Simulation summary

With LDA, we obtain for Ba2Sr2Zn (I4/mmm) (+2.25% uniaxial strain along [100]) a density of states within about 0.2 eV of the Fermi level of 1.228 states/eV per atom.

With r2SCAN, we obtain for PdNi2InSb (#156) ((0001) plane strained biaxially by +2%) a calculated band gap of 0.00 eV.

Calculations on Zr4VC4 (I4/m) with PBEsol yield a bulk modulus of 196 GPa.

With HSE06, we obtain for Pd2AgCu2In (#187) (at a pressure of 16 GPa) a density of states within about 0.2 eV of the Fermi level of 0.244 states/eV per atom.

With r2SCAN, we obtain for In5AlP5Sb (#156) (ε_[1-100] = +2%, uniaxial) a volume of 26.5 Å³ per atom.

With HSE06, we obtain for Mg3HfTi2Pt6 (#65) a density of states within about 0.4 eV of the Fermi level of 0.285 states/eV per atom, a spin polarisation near the Fermi level of 15.69 % and a largest spin moment on one atom of 0.706 μB.

Calculations on Zn2AlNO2 (#36) with RS-DDH yield a calculated smallest direct gap of 3.771 eV.

Calculations on BaTeCl6 (#5) with r2SCAN yield a calculated band gap of 2.47 eV.

With r2SCAN+D3(BJ), we obtain for ordered WVS0.5Te3.5 (#156) a calculated band gap of 0.00 eV.

Calculations on BaMn2In2 (#139) with PBEsol yield a volume of 24.9 Å³ per atom.

Calculations on α-BiFeO3 with r2SCAN+rVV10 yield a largest spin moment on one atom of 3.881 μB. In experiments on it, the ordered moment is 3.7 μB (perovskite, for Fe, neutron diffraction).

Calculations on AgCuPdSn (#47) with rVV10 yield a density of states within about 0.2 eV of the Fermi level of 0.399 states/eV per atom and a mean Fermi velocity of 8.363 10⁵ m/s.

With LDA, we obtain for Au4B (#166) (-2.4% equibiaxial strain in (0001), other strain components zero) a density of states within about 0.2 eV of the Fermi level of 0.339 states/eV per atom.

With r2SCAN, we obtain for PuAl2 (#191) (remark: not the ground state; doubtful: it relaxed to a cell whose proportions differ from the given one's by over 8%) a volume of 20.4 Å³ per atom.

With HSE06+D3, we obtain for C2H7ClN4O4Te (#2) a calculated band gap of 3.29 eV.

Calculations on ZrSi6C3Ge4 (#44) with r2SCAN yield a formation energy of 0.20 eV per atom.